Simulation summary

Crystal  Symmetry  System  Theory  Work function [eV]
Zr4FePt  I422  (100) surface  DFT (r2SCAN)  2.96
TaRu2  Pnma, no. 62  (100) facet  DFT (r2SCAN)  4.18
TiTcSn4  I4/mcm, no. 140  (001) facet  DFT (r2SCAN)  3.73
Er3TlS  Pnma, no. 62  (001) facet  DFT (r2SCAN)  2.97
ScNiSi  Pnma, no. 62  (201) facet, no spin  DFT (r2SCAN)  3.76
PtPb2  I4/mcm, no. 140  (110) facet  DFT (r2SCAN)  3.88
Zr3Ru  I-42m, no. 121  (210) facet  DFT (r2SCAN)  3.75
Mg2Pd2Ga  Immm  (013) surface  DFT (r2SCAN)  3.94
LaPtGe  I41md, no. 109  (110) facet  DFT (r2SCAN)  3.60
AcIr2In2  P4/nmm, no. 129  (100) facet  r2SCAN+rVV10  3.81
Pd3S  Cmcm, no. 63  (112) facet  r2SCAN+rVV10  5.24
Fe5B2  C2/c, no. 15  (30-1) facet  DFT (r2SCAN)  4.40